At the RPBE//rev-vdW-DF2 level, the elementary step SiH2F* + * → SiH2* + F* on NbSi2(10-12) with Si termination (remark: the surface itself rearranges) shows an ETS − EIS, with the adsorbed reactant as initial state of 0.41 eV.

According to rev-vdW-DF2, NiCp(NO) adsorbed on Ni-terminated δ-Ni2Si(100) (axes b < a < c) (remark: this method missed its lab check on binding energies) has an adsorption free energy in the harmonic approximation at 200 °C and 10 Pa of -1.61 eV, an adsorption free energy in the harmonic approximation at 300 °C and 10 Pa of -1.34 eV and an adsorption free energy in the harmonic approximation at 400 °C and 10 Pa of -1.06 eV.

At the optB88-vdW on rev-vdW-DF2 geometries level, an ordered monolayer of the aminosilane C16H21NSi (O-H* + R-SiMe2(NMe2) → O-SiMe2R* + HNMe2, R = biphenyl-4-yl) on α-quartz SiO2(0001) with a surface concentration of geminal silanols of 9.7 × 10¹⁴ cm⁻² (grafting density 3.25 molecules/nm², 2 per simulation cell) (remark: not checked against measurements) shows a ΔE_rxn per molecule (vs uncoated surface + gas, negative if favourable) of -0.83 eV.

According to RPBE//rev-vdW-DF2, the splitting of surface-bound HF into adsorbed fluorine and hydrogen atoms on Si-terminated NiSi2(111) (remark: not checked against measurements) has a surface reaction energy ΔE, each adsorbate in its own cell of -1.49 eV.

At the HSE06-D3(BJ)//r2SCAN+rVV10 level, the reaction N-H* + HfCl4 → N-HfCl3* + HCl (first ligand exchange) on aminated monoclinic HfO2(001), with 3.8 bridging NH2 and 3.8 bridging OH per nm² (1.06 nm² surface cell) (remark: not checked against measurements) shows an adsorption energy prior to reaction, negative for binding of -2.65 eV and a reaction energy at the most stable site found, from separated reactants to separated products of -1.26 eV.

At the r2SCAN+rVV10 level, acetic acid adsorbed on bare Cu(111) (coverage 1.14 per nm², intact) (remark: this method missed its lab check) shows an E_slab+ads − E_slab − E_ads,free of -0.67 eV.

At the PBE0-D3(BJ) level, the gas-phase reaction SnF4(PH3) → SnF4 + PH3 shows a reactant Sn-P distance to the leaving group of 2.710 Å, a total Wiberg-Mayer bond index to the leaving ligand of 0.46, a relaxed bond stiffness (inverse compliance) of the bond being cleaved of 56 N/m, a sum of Bader atomic charges over the leaving ligand in the reactant of 0.24 e and a De to unrelaxed fragments of 107 kJ/mol.

At the RPBE level, the bcc Ta(110) / C11b MoSi2(110) junction (bottom-to-top order, 7:3 surface-cell match, maximum strain 1.6%, 6° twist between close-packed rows of successive crystals) (remark: the same calculation in r2SCAN missed its lab check; an idealized interface) shows a work of adhesion between the lower Ta and the upper MoSi2 of 3.84 J/m².

According to rev-vdW-DF2, AlH(CH3)Cl adsorbed on Al-terminated RuAl(100) (remark: this method missed its lab check) has a chemisorption or physisorption energy (negative if bound) of -2.28 eV and a formation energy w.r.t. Al(s) + CH4(g) + HCl(g) + H2(g) of -2.31 eV.

According to r2SCAN + Landauer transport, the Σ3 (111) symmetric tilt grain boundary about the [1-10] axis in CsCl-type NiAl, with Mn substituting for Al (1.76 solute atoms/nm²) (remark: this method missed its lab check on pure metals' clean boundaries; what a magnetic solute adds depends strongly on the functional; may not be converged) has a RA_doped − RA_clean of 0.119 fΩ m², an areal resistance of 0.819 fΩ m², a mean probability of electron backscattering at the interface of 46.9 % and a G/A (Landauer) of 0.5733 ×10¹⁵ S/m².

At the r2SCAN ΔSCF level, a Ga atom (neighbours O at 1.82, 1.88 and 1.91 Å; H at 1.55 Å; nearest metal Zn at 2.96 Å; 1.55 Å from the defect) at an O vacancy holding one H (charge -1; as H on metal; the missing O was bonded to 2 In and 1 Ga; nearest metals Ga at 1.7 Å, In at 2.6 Å, Ga at 3.2 Å, Zn at 3.3 Å and In at 3.5 Å) in InGaZnO4 (amorphous, low density, 4.75 g/cm³) (remark: not checked against measurements; a learned potential made the glass; it may ionize in a larger cell; metals trap two of the electrons, and in HSE06 such forms are almost never as stable as charge +1; without the cell's charged background, about 0.2 eV higher per unit of positive charge) shows a Ga 2p BE shift vs. mean Ga BE of the defect-free film of -0.04 eV.

At the r2SCAN+rVV10 level, O3 adsorption on Si0.5Ge0.5(100), each dimer OH-terminated at Si and H-terminated at Ge, in an alternating (zigzag) arrangement along the row (associative (non-dissociative) adsorption at 0.82 nm⁻²) (remark: the gap nearly closes, so it's sensitive to the cell and method; one random arrangement of the alloy; at best metastable, as a reacted form is lower in r2SCAN+rVV10; a bond of the surface opens) shows a shortest O_ads–Si_surf bond distance of 1.70 Å and a largest change in O-O bond length on adsorption of 0.232 Å.

According to r2SCAN-D4/SMD//B3LYP-D4, the aqueous cleavage of the Si-O bond of SiF2-O in the ring SiF2O(SiH2O)4 (a cluster model of SiO2) by F⁻ (3 additional explicit water molecules, 1 M etchant, associative mechanism) (remark: this method missed its lab check; the change with temperature is unreliable) has a log10 of the Eyring rate constant per bond (s⁻¹) at 80 °C and 1 M etchant of 7.2.

According to PBEsol (partly with r2SCAN force constants) + T-matrix and Boltzmann transport, Si on Sb's site in AlSb (F-43m) (charge -1, no free-carrier scattering, 1e20 defects/cm³) (remark: the same calculation in r2SCAN missed its lab check on dopants that give free carriers) has a mean inverse phonon lifetime at 0.5 THz from the defect mass difference alone of 0.046 ns⁻¹, a mean inverse phonon lifetime at 1 THz from the defect mass difference alone of 0.79 ns⁻¹, a mean inverse phonon lifetime at 1.5 THz from the defect mass difference alone of 6.8 ns⁻¹, a mean inverse phonon lifetime at 2 THz from the defect mass difference alone of 29 ns⁻¹ and a mean inverse phonon lifetime at 3 THz from the defect mass difference alone of 110 ns⁻¹.

According to DLPNO-CCSD(T)/CBS//B3LYP-D4 plus ωB97M-V/SMD solvation with no outer waters and a literature proton hydration energy, the loss of H⁺ from [Pd(OH)3(H2O)]⁻ to give [Pd(OH)4]²⁻ in aqueous solution (remark: the same calculation in ωB97M-V/SMD missed its lab check; the method's mean absolute error on like measurements is 4.4 log units) has a −log₁₀ Ka (T = 25 °C) of 15.0.

According to harmonic transition-state theory on r2SCAN+rVV10//rev-vdW-DF2, the reaction (CH3)3CN* → CH3C(CH2)(CH3)N* + H* on Mo(111) (remark: the same calculation in rev-vdW-DF2 missed its lab check on barriers) has a decadic logarithm of the forward rate coefficient in s⁻¹ at 200 °C of 7.2, a decadic logarithm of the forward rate coefficient in s⁻¹ at 300 °C of 8.1, a decadic logarithm of the forward rate coefficient in s⁻¹ at 400 °C of 8.7 and a log10 kb (s⁻¹ per site, unit coverages) at 300 °C of 4.4.